DFT results

[r2SCAN + harmonic transition-state theory] Ta (Im-3m, #229), migration of the bromine interstitial (remark: not checked against measurements; most of the impurity would be trapped at vacancies, so a measured diffusivity would be lower): base-10 logarithm of the diffusivity D (m²/s) at 100 °C = -16.3, base-10 logarithm of the diffusivity D (m²/s) at 400 °C = -12.1, base-10 logarithm of the diffusivity D (m²/s) at 800 °C = -10.2, effective activation energy of diffusivity, −kB d(ln D)/d(1/T), at 400 °C = 0.70 eV, log₁₀ of the diffusivity prefactor in m²/s at 400 °C = -6.9
[RPBE + harmonic transition-state theory on rescaled r2SCAN geometries and vibrations] WC (P-6m2), S migration by the interstitial mechanism, at rest S takes a site of C and pushes that atom out, in the slowest direction, along [001] (remark: not checked against measurements; the small cell strains the saddle, raising its energy; a lower path may have been missed; most of the impurity would be trapped at vacancies, so a measured diffusivity would be lower): base-10 logarithm of the diffusivity D (m²/s) at 100 °C = -72.8, base-10 logarithm of the diffusivity D (m²/s) at 400 °C = -43.5, base-10 logarithm of the diffusivity D (m²/s) at 800 °C = -30.0, effective activation energy of diffusivity, −kB d(ln D)/d(1/T), at 400 °C = 4.86 eV, log₁₀ of the diffusivity prefactor in m²/s at 400 °C = -7.1
[r2SCAN+rVV10 + harmonic transition-state theory on rescaled r2SCAN geometries and vibrations] MoN (Pnma), Br migration by the interstitial mechanism, at rest Br takes a site of N and pushes that atom out, in the slowest direction, along [001] (remark: not checked against measurements; the small cell strains the interstitial, raising its energy; the small cell strains the saddle, raising its energy; the barrier along one axis is at rougher settings; one hop wasn't confirmed by a DFT saddle, so a barrier may be higher; a lower path may have been missed; most of the impurity would be trapped at vacancies, so a measured diffusivity would be lower): base-10 logarithm of the diffusivity D (m²/s) at 100 °C = -74.8, base-10 logarithm of the diffusivity D (m²/s) at 400 °C = -44.4, base-10 logarithm of the diffusivity D (m²/s) at 800 °C = -30.4, effective activation energy of diffusivity, −kB d(ln D)/d(1/T), at 400 °C = 5.03 eV, log₁₀ of the diffusivity prefactor in m²/s at 400 °C = -6.8
[PBEsol + harmonic transition-state theory on rescaled r2SCAN geometries and vibrations] TiSi2 (Fddd), I migration by the interstitial mechanism, at rest I takes a site of Si and pushes that atom out, with a the shortest axis and c the longest, in the fastest direction, along [001] (remark: not checked against measurements; the small cell strains the interstitial, raising its energy; the small cell strains the saddle, raising its energy; one saddle of the network is mostly a move of host atoms, with an assumed prefactor; one hop wasn't confirmed by a DFT saddle, so a barrier may be higher; most of the impurity would be trapped at vacancies, so a measured diffusivity would be lower): base-10 logarithm of the diffusivity D (m²/s) at 100 °C = -46.0, base-10 logarithm of the diffusivity D (m²/s) at 400 °C = -28.3, base-10 logarithm of the diffusivity D (m²/s) at 800 °C = -20.1, effective activation energy of diffusivity, −kB d(ln D)/d(1/T), at 400 °C = 2.94 eV, log₁₀ of the diffusivity prefactor in m²/s at 400 °C = -6.3